Calculated properties

Formula & Symmetry & System & experimental value & Functional & Remark & Calculated electronic band gap [eV] \\
\hline
wurtzite boron nitride & - & - & BN (hexagonal, P63/mmc): band gap 6.4 eV (approximate) & HSE12 & - & 6.94 \\
In$_{6}$BiPt$_{3}$ intermetallic & Cm & - & - & HSE & - & 0.00 \\
TiCoNi & Imma & - & - & r²SCAN & doubtful & 0.00 \\
In$_{2}$AlPAs$_{2}$ & P3m1 & - & - & LAK & - & 1.44 \\
AuAs$_{3}$O$_{8}$ & C2/m & - & - & HSE12s & - & 2.56 \\
Mg$_{2}$Y$_{2}$ZnAu$_{3}$ intermetallic & I4mm & - & - & HSE12s & - & 0.00 \\
PbZn$_{2}$SeTe$_{2}$ & Cm & - & - & HISS & - & 1.64 \\
Sr$_{3}$GeO$_{5}$ & P$\bar{4}$3m & lattice fixed to that of Ba$_{3}$GeO$_{5}$ & - & HSE12 & - & 3.92 \\